Simulation summary

As measured, ScCuSi (Pnma) has a density of 4.81 g/cm³ (TiNiSi type, X-ray density, X-ray diffraction). When orthorhombic ScCuSi (Pnma, No. 62) is calculated with derived from the RPA on the volume (on r²SCAN's orbitals), the ρ_RPA is 4.84 g/cm^3.